DFT results

compound	symmetry	system	method	remark	result
carbon	Fd-3m	substitutional palladium dopant, charge 0, spin 1, about C3v symmetry, nucleus: C with 3 C at 1.50 to 1.51 Å and 1 Pd at 1.85 Å, 1.85 Å from the atom with the most spin	DD-PBE0 on HSE06 geometries	-	isotropic ¹³C hyperfine coupling constant -5.49 MHz; b(¹³C) (where A∥ = a + 2b) -1.61 MHz; Voronoi spin population of the atom -0.014 electrons
BN	F-43m	C on B's site next to Mg on B's site, charge +1, spin 1/2, about Cs symmetry, nucleus: C with 4 N at 1.44 to 1.52 Å, part of the defect, 4.3 Å from the atom with the most spin	r2SCAN on HSE06 geometries	in a test radical the isotropic part was over 25% off the all-electron value	isotropic ¹³C hyperfine coupling constant -0.52 MHz; b(¹³C) (where A∥ = a + 2b) 0.26 MHz
3C-carborundum	-	boron-carbon pair (B_Si–C_Si), 3C polytype, charge 0, spin 1/2, about Cs symmetry, nucleus: C with 4 Si at 1.88 to 1.89 Å, 2.94 Å from the atom with the most spin, mean of 2 alike	r2SCAN on HSE06 geometries	in a test radical the isotropic part was over 25% off the all-electron value	isotropic ¹³C hyperfine coupling constant 16.7 MHz; b(¹³C) (where A∥ = a + 2b) 4.29 MHz
hafnium zirconate	Pc	carbon-carbon pair (C_O–C_O), polar orthorhombic phase, Hf and Zr in alternate (001) planes, charge -1, spin 1/2, on the O site with 2 Hf and 2 Zr at a mean 2.19 Å and the O site with 2 Hf and 2 Zr at a mean 2.19 Å, about C1 symmetry, nucleus: C with 1 C at 1.46 Å, 2 Zr at 2.16 to 2.17 Å and 2 Hf at 2.33 to 2.48 Å, part of the defect, 1.46 Å from the atom with the most spin	DFT-HSE06	this charge is never the stable one	isotropic ¹³C hyperfine coupling constant -2.14 MHz; b(¹³C) (where A∥ = a + 2b) 17.3 MHz; Voronoi spin population of the atom 0.206 electrons; spin-up minus spin-down s occupation in the atom's PAW sphere 0.003 electrons; p-orbital spin population in the atom's PAW sphere 0.086 electrons
diamond-cubic Ge	Fd-3m	C on Ge's site next to S on Ge's site, at the measured lattice, charge +1, spin 1/2, about C3v symmetry, nucleus: C with 3 Ge at 1.99 to 2.00 Å, part of the defect and with the most spin	DFT-HSE06	-	isotropic ¹³C hyperfine coupling constant 106 MHz; b(¹³C) (where A∥ = a + 2b) 58.5 MHz; Voronoi spin population of the atom 0.678 electrons; spin-up minus spin-down s occupation in the atom's PAW sphere 0.026 electrons; p-orbital spin population in the atom's PAW sphere 0.338 electrons